Simulation summary

* Sn$_{2}$MnF$_{6}$ (Ccc2): DFT (r2SCAN) volume 15 Å³ per atom